Simulation summary

Task: estimate the MACE-MPA-0 (machine-learned potential) result for Zr2TaMn3 (space group P4/mmm, no. 123).
Answer: C44 62.55 GPa, Voigt-Reuss-Hill Poisson ratio ν_VRH 0.292, polycrystalline P-wave velocity 5.240 km/s, v_t (polycrystal) 2.842 km/s and Debye temperature Θ_D from the average sound velocity 377.4 K

Q: What does r2SCAN give for Li4WO5 (space group I4, no. 79)?
A: The C44 is 94.69 GPa, the Voigt-Reuss-Hill Poisson ratio ν_VRH is 0.179, the polycrystalline P-wave velocity is 5.407 km/s, the v_t (polycrystal) is 3.381 km/s and the Debye temperature Θ_D from the average sound velocity is 536.3 K.

Task: estimate the PET-MAD-S 1.6 (machine-learned potential) result for CuGa2AsSe2 (space group I-4m2).
Answer: C44 42.16 GPa, Voigt-Reuss-Hill Poisson ratio ν_VRH 0.284, polycrystalline P-wave velocity 4.413 km/s, v_t (polycrystal) 2.424 km/s and Debye temperature Θ_D from the average sound velocity 286.0 K

Task: estimate the PET-OMat-S (machine-learned potential) result for NiPd3 (space group P4/nmm, no. 129).
Answer: C44 76.32 GPa, Voigt-Reuss-Hill Poisson ratio ν_VRH 0.363, polycrystalline P-wave velocity 4.609 km/s, v_t (polycrystal) 2.136 km/s and Debye temperature Θ_D from the average sound velocity 295.7 K